Computed values

Formula  Space group  System  Theory  Result
Si (silicon)  Fd-3m, No. 227  cleavage along a (100) plane doped with As at Si sites, 1.69 As per nm² or 1 per 4 primitive cells of the plane, neutral cell, cut between atomic planes 1.36 Å apart  r²SCAN  unrelaxed W_sep at large separation 4.259 J/m2
Cu  Fm-3m  cleavage through a sheet of Ca on Cu sites in the (111) plane, 4.52 Ca per nm² or 1 per 4 primitive cells of the plane, neutral cell, cut between atomic planes 2.06 Å apart  r²SCAN  rigid-body separation energy E_sep at a crack opening of 2.2 Å 2.286 J/m2; unrelaxed W_sep at large separation 2.524 J/m2